DFT results

a single Si adatom on Cu(100) / transition-state theory on PBEsol with r2SCAN+rVV10's prefactor (remark: the same calculation in r2SCAN+rVV10 missed its lab check on barriers; the prefactor is assumed, and may be tenfold off) / exchange rate per path with a surface atom at 25 °C: 240 s⁻¹ / exchange rate per path with a surface atom at 100 °C: 30000 s⁻¹ / exchange rate per path with a surface atom at 250 °C: 7.7e+06 s⁻¹ / exchange rate per path with a surface atom at 400 °C: 1.6e+08 s⁻¹
single adatom of Cu on Mo(110) with one quarter of its top-layer sites taken by Ga / transition-state theory on PBEsol with r2SCAN+rVV10's prefactor (remark: not checked against measurements; the added element's arrangement is assumed; the prefactor is assumed, and may be tenfold off) / exchange rate per path with a surface atom at 25 °C: 0.00056 s⁻¹ / exchange rate per path with a surface atom at 100 °C: 0.68 s⁻¹ / exchange rate per path with a surface atom at 250 °C: 2200 s⁻¹ / exchange rate per path with a surface atom at 400 °C: 200000 s⁻¹
single adatom of Mo on Ru(0001) with one quarter of its top-layer sites taken by In / transition-state theory on r2SCAN+rVV10 with PBEsol's prefactor (remark: not checked against measurements; the slab's magnetism may be an artefact; the added element's arrangement is assumed; the prefactor is assumed, and may be tenfold off) / exchange rate per path with a surface atom at 25 °C: 1.2e-26 s⁻¹ / exchange rate per path with a surface atom at 100 °C: 6.7e-19 s⁻¹ / exchange rate per path with a surface atom at 250 °C: 4.4e-10 s⁻¹ / exchange rate per path with a surface atom at 400 °C: 3.3e-05 s⁻¹
single adatom of Mo on W(110) with one quarter of its top-layer sites taken by Sn / transition-state theory on PBEsol with r2SCAN+rVV10's prefactor (remark: not checked against measurements; the added element's arrangement is assumed; the prefactor is assumed, and may be tenfold off) / exchange rate per path with a surface atom at 25 °C: 1.1e-23 s⁻¹ / exchange rate per path with a surface atom at 100 °C: 1.6e-16 s⁻¹ / exchange rate per path with a surface atom at 250 °C: 2.2e-08 s⁻¹ / exchange rate per path with a surface atom at 400 °C: 0.00072 s⁻¹
single adatom of Ru on Ta(110) with one quarter of its top-layer sites taken by Cu / transition-state theory on PBEsol with r2SCAN+rVV10's prefactor (remark: not checked against measurements; the added element's arrangement is assumed; the prefactor is assumed, and may be tenfold off) / exchange rate per path with a surface atom at 25 °C: 280 s⁻¹ / exchange rate per path with a surface atom at 100 °C: 30000 s⁻¹ / exchange rate per path with a surface atom at 250 °C: 6e+06 s⁻¹ / exchange rate per path with a surface atom at 400 °C: 1.1e+08 s⁻¹